compound; symmetry; case; theory; remark; result
tetragonal Cd4Co; I4/m; -; vdW-DF3-opt2; -; DOS within ~0.2 eV of EF 0.483 states/eV per atom
hexagonal Sn2Se; P6_3/mmc; -; BEEF-vdW; doubtful; DOS within ~0.2 eV of EF 0.449 states/eV per atom
orthorhombic HfTiZn4; Pmmm; -; r2SCAN; -; "DOS within ~0.2 eV of EF 0.728 states/eV per atom; ħω_p (directional average) 4.188 eV; orientationally averaged ρλ figure of merit 11.23 10⁻¹⁶ Ω m²"
LaCoSi; I41md; -; PBEsol; -; DOS within ~0.2 eV of EF 0.864 states/eV per atom
cubic AuCu4In; F-43m; -; HSE06; -; DOS within ~0.2 eV of EF 0.340 states/eV per atom
orthorhombic In2NAs; Pmc2_1; -; HSE06; -; DOS within ~0.2 eV of EF 0.029 states/eV per atom
orthorhombic Ca3In2Ga; Cmmm; -; PBEsol; -; "DOS within ~0.2 eV of EF 0.438 states/eV per atom; Voigt–Reuss–Hill shear modulus 21.94 GPa; isotropic Young's modulus in the Voigt–Reuss–Hill (VRH) scheme 55.54 GPa; ħω_p (directional average) 5.995 eV; orientationally averaged ρλ figure of merit 12.06 10⁻¹⁶ Ω m²; Hill-averaged Poisson ratio 0.266"
monoclinic Ta3TiCN3; Pm; -; PBEsol; -; "DOS within ~0.2 eV of EF 0.559 states/eV per atom; Voigt–Reuss–Hill shear modulus 203.8 GPa; isotropic Young's modulus in the Voigt–Reuss–Hill (VRH) scheme 504.3 GPa; Hill-averaged Poisson ratio 0.237; longitudinal acoustic velocity (polycrystalline average) 6.825 km s⁻¹; transverse wave speed cT in a polycrystalline solid 4.007 km s⁻¹"
tetragonal Cu2PS4; I-42m; +2.4% biaxial strain in the (001) plane, other dimensions held; MGGAC; -; DOS within ~0.2 eV of EF 0.944 states/eV per atom
Ti3Zr; Cmmm; -; BLYP; -; "DOS within ~0.2 eV of EF 1.867 states/eV per atom; avg. Fermi velocity vF 3.179 10⁵ m/s"
monoclinic SrCu2Sn2; C2/m; -; HSE06; -; DOS within ~0.2 eV of EF 0.313 states/eV per atom
B19 TiPt; Pmma; +1.5% uniaxial strain along [001]; r2SCAN; -; "DOS within ~0.2 eV of EF 0.864 states/eV per atom; avg. Fermi velocity vF 3.680 10⁵ m/s; E_strained − E_unstrained 2.836 meV per atom; uniaxial stress σ (positive in tension) 3.790 GPa"
rhombohedral Ga2AsSb; R-3m; -; HSE06; -; "DOS within ~0.2 eV of EF 0.381 states/eV per atom; avg. Fermi velocity vF 10.72 10⁵ m/s"
hexagonal YIrP; P-62m; -; r²SCAN+SOC; -; DOS within ~0.2 eV of EF 0.396 states/eV per atom
ZrRh2Ag; P4/mmm; -; rev-vdW-DF2; -; "DOS within ~0.2 eV of EF 0.941 states/eV per atom; avg. Fermi velocity vF 2.874 10⁵ m/s"
orthorhombic HfIrCu; Cmcm; -0.8% biaxial strain in the (010) plane; r2SCAN; -; "DOS within ~0.2 eV of EF 0.551 states/eV per atom; E_strained − E_unstrained 1.826 meV per atom; direction-averaged in-plane stress σip (positive for tension) -2.305 GPa"
AgGeBi; P3m1; on the lattice of AuGeBi; LDA; -; "DOS within ~0.2 eV of EF 0.454 states/eV per atom; avg. Fermi velocity vF 9.636 10⁵ m/s"
tetragonal Zr2NbPd; P4/mmm; -; r2SCAN; -; "DOS within ~0.2 eV of EF 0.797 states/eV per atom; avg. Fermi velocity vF 4.115 10⁵ m/s; ħω_p (directional average) 5.031 eV; Drude plasma frequency for light polarized in the basal plane 5.447 eV; free-carrier plasma energy in the c direction 4.072 eV; orientationally averaged ρλ figure of merit 9.850 10⁻¹⁶ Ω m²"
L12 TaRh3; Pm-3m; -2.4% uniaxial strain along [001]; HISS+SOC; -; "DOS within ~0.2 eV of EF 0.292 states/eV per atom; avg. Fermi velocity vF 7.457 10⁵ m/s; E_strained − E_unstrained 8.832 meV per atom; uniaxial stress σ (positive in tension) -8.547 GPa"
AlLaZnIn2; I-4m2; -; r2SCAN; -; "DOS within ~0.2 eV of EF 0.302 states/eV per atom; ħω_p (directional average) 3.445 eV; Drude plasma frequency for light polarized in the basal plane 3.741 eV; free-carrier plasma energy in the c direction 2.759 eV; orientationally averaged ρλ figure of merit 28.36 10⁻¹⁶ Ω m²; in-plane ρ0 × λ (⊥ c) 25.52 10⁻¹⁶ Ω m²"
monoclinic Sn3SiGe4; Cm; at 1 GPa; SCAN; -; DOS within ~0.2 eV of EF 0.085 states/eV per atom
orthorhombic VRh; Cmmm; +1.6% uniaxial strain along [001]; HSE06; -; "DOS within ~0.2 eV of EF 0.212 states/eV per atom; avg. Fermi velocity vF 4.381 10⁵ m/s; E_strained − E_unstrained 3.685 meV per atom; uniaxial stress σ (positive in tension) 5.576 GPa"
ZrS2; P63mc; on the lattice of VS2; PBEsol+SOC; -; DOS within ~0.2 eV of EF 0.304 states/eV per atom
WRh3; P63/mmc; -; r²SCAN+rVV10; -; DOS within ~0.2 eV of EF 0.710 states/eV per atom